Calculated properties

Compound  Case  Functional  Remark  Activation energy for permeation, from the gas phase to the top of the easiest path through the glass [eV]  Diffusion activation energy E_D (maximum along the most favourable pathway through the glass, measured from the most stable site) [eV]
Y2Si2O7 glass  one H2O molecule, at one cell's bottleneck, in a ring of 3 Y, 3 Si and 6 O atoms, centred 1.95 Å from the nearest atom of the undisturbed glass, closest contact H to O 1.47 Å  rev-vdW-DF2 on r2SCAN+rVV10 geometries  not checked against measurements; a learned potential made the glass; for the intact gas, which may also react with the glass; a lower path may be missing  1.13  2.31